- α-quartz SiO2(10-10) with 7.6 vicinal silanols per nm², etch step (*O)3Si(OH) + HF(g) + HF(g) → (*O)3SiF + HF(g) + H2O(g) (HF replacing OH, with a second HF as the proton's relay), 1.31 nm² cell: HSE06-D3(BJ)//r2SCAN+rVV10 with a ωB97M-V cluster correction (remark: not checked against measurements) co-adsorption energy of both molecules before reaction (negative if bound) -1.05 eV, reaction energy (from the separated reactants to the separated products) 0.04 eV, reaction energy (from the separated reactants to the adsorbed products, before desorption) -0.93 eV, desorption energy of both gaseous products 0.98 eV